Calculated properties

[r²SCAN] interstitial B at the Σ3 (112)[1-10] STGB in fluorite CoSi2, most stable site, one solute atom per 1.04 nm²: B solute charge from Bader analysis = -1.41 e
[HSE06] antiferrodistortive SrTiO3, iridium on the titanium site, net spin 2 μB at charge +1 and 1 μB at charge 0 (remark: depends on the cell's size; may include a distortion of the host itself; such values missed their lab check): FWHM at 0 K of the luminescence from hole capture by a centre of charge 0 = 0.52 eV
[r²SCAN] F dopant at the O site of amorphous Ga-Zn-O with cation ratio Ga:Zn = 2:1, at an O site originally bonded to Ga at 1.82 Å, Ga at 1.95 Å, Zn at 1.98 Å (remark: a learned potential made the glass; not checked against measurements; one site in one model; includes a lasting rearrangement of the glass): (+/-) charge transition level below the CBM = -0.39 eV
[r2SCAN+rVV10] amorphous HfO2 with 6.7 OH per nm², reaction O-H* + Ta(NtBu)(NEt2)3 → O-Ta(NtBu)(NEt2)2* + HNEt2 (first ligand exchange), 1.19 nm² cell (remark: crowded by its periodic images; one patch of a glass that a learned potential made): d(H–N) at the TS (bond formed) = 1.35 angstrom, d(Ta–O) at the TS (bond formed) = 2.17 angstrom, R(O-H) in the transition-state geometry, bond broken = 1.15 angstrom, R(Ta-N) in the transition-state geometry, bond broken = 2.18 angstrom, lower bound on the imaginary vibrational wavenumber of the transition state = 485 cm-1
[r2SCAN with half a core hole] gallium zinc oxide (amorphous, 1 Ga per 1 Zn), O atom (neighbours Ga at 1.83 Å (which has 4 O), Ga at 1.86 Å (4 O), Zn at 1.91 Å (4 O)), defect-free, quenched sample 7, 1 eV broadening, energy scale calibrated to ZnO's measured peak (remark: such values missed their lab check; a learned potential made the glass): E_onset (O K-edge, σ = 0.25 Mb) = 533.04 eV, absorption-weighted mean photon energy ⟨E⟩ at the O K edge from 528 to 548 eV = 539.30 eV, O K-edge XAS peak position (1st of 2 peaks) = 536.0 eV, energy of the 2nd of 2 peaks in the O K-edge XANES = 546.0 eV
[HSE06 on r2SCAN+rVV10 geometries] rs-AlN with 12.5 cation% Li and 12.5 cation% Ta, stress-free, one quasi-random Al36Li6Ta6N48 cell (remark: the same calculation in r2SCAN+rVV10 missed its lab check): energy difference from the wurtzite phase, E − E_wurtzite = 2.1 meV per formula unit
[rev-vdW-DF2] amorphous SiO2 surface with 4.1 OH groups per nm², band of the Si-O stretch of OH bonded to Si (mixed with the bend of OH bonded to Si; motion of the slab's own bonds; the highest in wavenumber of 3 such; one mode per cell) at the reacting site before the step O-H* + O-SiMe2(NMe2)* → (O)2SiMe2* + HNMe2 (earlier: SiMe2(NMe2)2 binds at O-H and loses NMe2 as HNMe2), 1.5 nm² cell (remark: one small patch, and a learned potential made the glass): average length of the stretching bonds = 1.613 angstrom
[BEEF-vdW on rev-vdW-DF2 geometries] bare w-ZnO(10-10), ordered monolayer of C6H6O (R-OH → RO* + H*, R = phenyl, H* on a surface anion) (remark: not checked against measurements; a small difference, which magnifies errors): incremental reaction energy per added molecule (2.39 → 2.98 nm⁻², negative if exothermic) = -1.8 eV, incremental reaction energy per added molecule (2.98 → 3.98 nm⁻², negative if exothermic) = -0.5 eV
[r²SCAN] amorphous In-Zn oxide (In:Zn = 1:2), O atom (bonded to 2 In and 2 Zn; 3.61 Å from the defect) at an O vacancy (charge 0; the missing O was bonded to 2 In and 2 Zn; nearest metals Zn at 1.7 Å, In at 2.1 Å, In at 2.1 Å, Zn at 2.7 Å and Zn at 3.3 Å) (remark: such values missed their lab check; a learned potential made the glass; it may ionize in a larger cell): electric quadrupole coupling constant C_Q of the O-17 nucleus = 2.35 MHz, quadrupolar asymmetry parameter η_Q = 0.83
[rev-vdW-DF2] Si3H8(ad) → SiH3SiHSiH3(ad) + H(ad) on Co/Si-terminated CoSi(100) precovered with PF3 at 4.3 × 10¹⁴ cm⁻², 1.17 nm² cell (remark: further bonds break past the saddle): Si-H bond length in the transition state (breaking bond) = 1.86 angstrom, magnitude of the imaginary vibrational wavenumber at the saddle point, slab kept rigid = 752 cm-1, Bader charge on the adsorbate in the transition state (net) = -0.05 e, change in forward activation energy on including zero-point energy = -0.04 eV
[ωB97M-V/SMD//B3LYP-D4] Ge–Ge oxidation in GeHF2–GeH3 (Ge cluster model) by HO2⁻(aq), 3 further explicit waters, etchant at 1 mol/L, an alternative to the lowest path found, multistep oxidation (remark: this method missed its lab check; rough, as a constrained structure stands in for a saddle; ωB97M-V's barriers for Ge and SiGe are far above those from measured etch rates): largest free energy barrier at 25 °C measured from the reactants or any preceding minimum = 111.5 kJ mol⁻¹
[HSE06 ΔSCF on r2SCAN+rVV10 geometries] adsorbate-free hexagonal La2O3(0001), Cl atom (bonded to 2 La of the surface) of reacted Si2Cl6 (split into Cl4Si2 (on La and O) and 2 × Cl (on La)), coverage 0.83 per nm² (remark: its lab check passed, but had no case like this; other products may be lower; a little less sure, as it converged slowly): Cl 2p3/2 core ionization energy (relative to the vacuum level of the surface with no adsorbate, calibrated using one experimental peak) = 202.18 eV
[BEEF-vdW on rescaled rev-vdW-DF2 geometries] Sb substituting for one Ti atom at a depth of 1.1 Å in Si/Ti-terminated Ti5Si3(0001), Sb relaxes off the site (remark: the same calculation in rev-vdW-DF2 missed its lab check on pure metals; not fully relaxed; metastable, as a structure with a displaced host atom lies over 1 eV lower): formation energy of substitutional Sb at the Ti site relative to SbH3(g) − 3/2 H2(g) and Ti(s) = 0.33 eV, impurity segregation energy, E(this site) − E(same site type 3.8 Å deep) = -1.57 eV
[LC-ωPBE-D3(BJ)/SMD//B3LYP-D4] aqueous cleavage of the Si-O bond of Si(OH)3-OGe(OH)3 (a cluster model of SiGe's oxide) by HF with H3PO4, 3 further explicit waters, etchant at 1 mol/L, its parts already together, associative path (remark: this method missed its lab check): Gibbs energy ΔG of the post-reactive complex relative to the reactants at infinite separation (25 °C) = -3.3 kJ mol⁻¹
[optB88-vdW//rev-vdW-DF2] CHOH adsorbed on Ru(0001) precovered with 5.9 CH3 per nm², 1.02 nm² cell (remark: the same calculation in rev-vdW-DF2 missed its lab check on clean surfaces; an adsorbed state may be short-lived): formation energy w.r.t. CH4(g) + H2O(g) + H2(g) = 1.44 eV, change in adsorption energy relative to the clean surface (positive = weaker binding) = 0.28 eV
[r²SCAN] polar Pca2₁ Hf0.5Zr0.5O2 with cation-site La and anion-site H fractions of 6.25% and 3.12% respectively, stress-free, one quasi-random Hf15Zr15La2O62H2 cell, uniform polarization reversal with the polar and spacer layers swapping roles (remark: not checked against measurements): energy of the polarization-reversed state with respect to the starting state, for a fixed dopant arrangement = 33.4 meV per formula unit, ferroelectric polarization P_s along c, half of the total reversal 2P_s = 47.9 μC/cm²